{"compound": "Chevrel-phase Mo6Se8Sr", "method": "r2SCAN", "formation energy [eV atom⁻¹]": -0.85}
{"compound": "MgScY2", "space_group": "Cmmm", "method": "r2SCAN", "formation energy [eV atom⁻¹]": 0.03}
{"compound": "Au2Pd3Ti2", "space_group": "C2/m", "method": "r2SCAN", "formation energy [eV atom⁻¹]": -0.51}
{"compound": "Bi2Pd4Sr3", "space_group": "C2/m", "method": "r²SCAN+rVV10", "formation energy [eV atom⁻¹]": -0.71}
{"compound": "C28H34N4O4", "space_group": "P-1", "method": "r²SCAN+rVV10", "formation energy [eV atom⁻¹]": -0.14}
{"compound": "C8H4K2O4", "space_group": "P21/c", "method": "r²SCAN+rVV10", "formation energy [eV atom⁻¹]": -0.75}
{"compound": "ZrTi2Al4", "space_group": "I4/mmm", "method": "r2SCAN", "formation energy [eV atom⁻¹]": -0.48}
{"compound": "CaS3Sn2", "space_group": "P21/m", "method": "r2SCAN", "formation energy [eV atom⁻¹]": -1.08}